Calculated properties

formula; space group; system; functional; remark; calculated bandgap [eV]; expt.
PdSrP (11-20); P6_3/mmc, no. 194; film 10.2 angstroms in thickness; GGA-PBEsol; -; 0.0; -
HfZrCoAs; -; (100) film, about 10 Å thick (on the ordered crystal's own axes); HSEsol; -; 0.0; -
Ag3Ca3As2Sb (10-10); P-62m, no. 189; film 18.7 angstroms in thickness; LDA; -; 0.0; -
ZnBaOS (100); Pca2_1, no. 29; film 15.6 angstroms in thickness; HSEsol; doubtful: differences from other cells or methods may come from unequal k-meshes, smearings or other settings; 3.1; bulk ZnBaOS (orthorhombic): band gap 3.9 eV
Sc2S3; Fddd; (010) surface, 10.3 Å film; vdW-DF3-opt1; -; 1.2; bulk Sc2S3 (Fddd): band gap 2.8 eV
SnCaSr; F-43m, no. 216; -; HSEsol; -; 1.0; -
CoAuK2O4; Amm2, no. 38; -; PBEsol+U; doubtful: the gap is so narrow that the bands may be crossed or inverted; 0.1; -
Ca5SrSe6 (010); C2/m, no. 12; film 6.3 angstroms in thickness; HISS; -; 2.2; -
Cu5Sb (010); C2/m, no. 12; film 5.6 angstroms in thickness; GGA-PBEsol; -; 0.0; -
Sb2SnTeSe4; P1; -; r2SCAN+D3(BJ); -; 1.2; -
FrKI2; R-3m; -; HISS+SOC; -; 4.6; -
PdCa3 (100); Pnma, no. 62; film 7.7 angstroms in thickness; HSE; -; 0.0; -
Cu3RuY4; -; thin film exposing the (110) face, approximately 7 Å thick, with Zn on the outermost Cu sites; r²SCAN; -; 0.0; -
Y2Sb (010); Pnma, no. 62; film 8.6 angstroms in thickness; GGA-PBEsol; -; 0.0; -
TiHfS2; Imm2, no. 44; -; HSE; -; 0.0; -
WIr2Al; P4/mmm; (110) surface, 6.0 Å film; HSE12s+SOC; -; 0.0; -
NiTaGe (100); Pnma, no. 62; film 12.4 angstroms in thickness; r²SCAN; -; 0.0; -
Ru6Nb5Ta (001); Immm, no. 71; film 12.6 angstroms in thickness; HSE; -; 0.0; -
Nb; Cccm, no. 66; -; GAM; -; 0.0; Nb (Im-3m): band gap 0 eV (a metal, no gap)
ZrSrO3 (001); C2/c, no. 15; film 11.1 angstroms in thickness; rSCAN; -; 4.0; -
TiNi4Si3; Cmm2, no. 35; -; LDA; -; 0.0; -
CuNi3 (100); Imm2, no. 44; film 4.9 angstroms in thickness; HSE; -; 0.0; -
CoLa4Cl5 (010); C2/m, no. 12; film 8.7 angstroms in thickness; HSE; -; 0.5; -
Sc2Pt2Ga; Immm; -; mBEEF; -; 0.0; -